First-principles data

formula & space group & system & functional & remark & result \\
\hline
GaP & F-43m & substitutional B solute on the Ga site at a coherent (111) twin boundary, rotational twin, 0 charge state, energy at its bulk site set to zero & PBEsol on rescaled r²SCAN geometries (VASP) & not checked against measurements & site energy at 1.2 Å from the fault center toward the anion face (hexagonal stacking) 0.050 eV; site energy at 2.0 Å from the fault center toward the cation face (cubic stacking) -0.012 eV \\
Au & Fm-3m & substitutional Ga solute on the Au site at a coherent (111) twin boundary, relative to the bulk site & RPBE on rescaled r²SCAN geometries (VASP) & not checked against measurements & site energy ΔE in a hexagonal (ABA) stacking environment, 0.0 Å from the central plane of the planar defect -0.023 eV; site energy at 2.4 Å from the fault center (cubic stacking) -0.013 eV \\